According to PBEsol, Ag₂Ga₂SSe₃ (C2) (+0.8% biaxial strain in the (001) plane) has a strain energy Es of 0.709 meV atom⁻¹ and an average in-plane stress (σxx + σyy)/2 (tensile > 0) of 0.612 GPa.
At the vdW-DF3-opt1 level, Ca₂PdO₄ (Cmmm) shows an ω_max(Γ) of the simulation cell of 520.9 cm-1.
At the r2SCAN+rVV10 level, Al₄Se₃S₃ (P1) shows an orientationally averaged effective hole mass (harmonic average) of 1.157 m_e and a formation energy referenced to the Cc phases of Al₂Se₃ and Al₂S₃ of 5.731 meV atom⁻¹.
According to rMGGAC, SrAsH (R3m) (on the lattice of SrPH) has a calculated Eg^dir of 2.156 eV.
According to r2SCAN, TiPtCu₄ (F4̄3m) (+3% shear strain between [110] and [001]) has an electronic density of states near the Fermi level (within about 0.2 eV) of 0.365 states/eV per atom, a strain energy Es of 2.320 meV atom⁻¹ and a shear stress τ of 2.087 GPa.
According to PBEsol, CSi₃ (Cm) (remark: without LO-TO splitting) has a highest optical phonon frequency at Γ of 742 cm-1.
At the PET-OMat-S (machine-learned potential) level, AlB₅P₅As (Pm) (+2% uniaxial strain along [010], other dimensions held) (remark: without LO-TO splitting) shows a highest optical phonon frequency at Γ of 738 cm-1.
At the HSE06 level, Ir5Si (Cmmm) (on the lattice of Co5Si) shows an electronic density of states near the Fermi level (within about 0.2 eV) of 0.419 states/eV per atom.
At the PBEsol level, MgTiIrIn (F-43m) shows a bulk modulus of 148 GPa.
According to HSE06+D3(BJ), TeSe₂ (C2/m) (-1% uniaxial strain along [001]) (remark: doubtful: it relaxed to a cell whose proportions differ from the given one's by over 8%) has a calculated electronic band gap of 0.57 eV.
According to PET-OMAD-S (machine-learned potential), Ga7P2As5 (R3m) has a cell volume per atom of 21.9 Å³/atom.
According to PBEsol, Rb₂TaSBr₅ (I4mm) has an E_f of -1.44 eV/atom.
According to mBEEF, TaPt₂Ag (P4/mmm) has an electronic density of states near the Fermi level (within about 0.2 eV) of 0.579 states/eV per atom and a Fermi-surface average of vF of 4.442 10⁵ m/s.
At the r2SCAN level, Rb₄SeSO₆ (P3m1) shows an electron band mass of 2.30 m_e.
At the PET-MAD-S 1.6 (machine-learned potential) level, CdZn₃Se₂Te₂ (Pm) (-3.6% biaxial strain in the (010) plane) shows a cell volume per atom of 25.9 Å³/atom.
According to PBEsol, FrAu₂CuSe₂ (C2/m) (+2% uniaxial strain along [010]) (remark: without LO-TO splitting) has a highest optical phonon frequency at Γ of 305 cm-1.
According to HSE06, Cs₂LiIrCl₆ (Fm3̄m) has a calculated Eg^dir of 2.991 eV, an orientationally averaged effective hole mass (harmonic average) of 2.611 m_e, a shear modulus (VRH average) of 8.14 GPa, a Young's modulus E in the Hill approximation of 21.73 GPa, a νH of 0.335 and a polycrystalline longitudinal sound velocity of 2.773 km/s.
According to WC, Mg₂CdZnTe₄ (P4̄m2) (+1% biaxial strain in the (110) plane) has a strain energy Es of 0.795 meV atom⁻¹ and an average in-plane stress (σxx + σyy)/2 (tensile > 0) of 0.397 GPa.
According to PBEsol, Li₂SrPbP₂ (P3̄m1) has an E_f of -0.64 eV/atom.
At the r2SCAN level, Al₅PSb₄ (I4̄) (+2.4% biaxial strain in the (001) plane) shows an out-of-plane strain normal to (001) of -2.327 %.
According to PBEsol, Ca₂AuO₂Br (R3̄m) has a softest optical mode frequency at q = 0 (negative if unstable) of 70.68 cm-1, an orientationally averaged electronic relative permittivity εr,∞ of 4.409, a direction-averaged lattice contribution to the thermal conductivity at 300 K of 4.050 W/m·K, an in-plane (⊥ c) lattice thermal conductivity at 300 K of 4.680 W/m·K, a phonon thermal conductivity along the c-axis at 300 K of 2.790 W/m·K and a mean phonon thermal conductivity κph at 300 K, excluding phonon-isotope scattering of 4.080 W/m·K.
According to PBEsol, Fe₄Ni₅ (I4/mmm) (remark: without LO-TO splitting) has a highest optical phonon frequency at Γ of 284 cm-1.
According to HISS, Ga₃B₄P₇ (I4̄m2) (-3% biaxial strain in the (100) plane) has a calculated Eg^dir of 0.780 eV, a strain energy Es of 29.21 meV atom⁻¹ and an average in-plane stress (σxx + σyy)/2 (tensile > 0) of -10.99 GPa.
According to optB88-vdW, Li2HOCl (P4mm) has a cell volume per atom of 11.5 Å³/atom.